DFT results

PBEsol predicts that a TlNbOF4(100) slab in C2 (d_slab = 4.6 Å) has a valence band maximum below the vacuum level of 7.91 eV. HSEsol predicts that the (110) surface of Y2RuNi in Fm-3m (4.7 Å film) has a density of states N(E) averaged over approximately E_F ± 0.2 eV of 0.525 states/eV per atom.